Computed values

- Cu8Ni4In3Sn (I4mm): SOGGA11 (remark: doubtful: it includes the strain energy of another functional's geometry) enthalpy of formation -0.01 eV per atom
- VSn2S6 (R-3, no. 148), free-standing 2D crystal, number of layers: 1: r2SCAN+D3(BJ) enthalpy of formation -0.59 eV per atom
- BaPdCl4 (Pbcn, no. 60): MS-PBEl (remark: doubtful: it includes the strain energy of another functional's geometry) enthalpy of formation -1.54 eV per atom
- ordered PbSe0.5Te0.5 (I4_1/amd, no. 141): PBEsol enthalpy of formation -0.43 eV per atom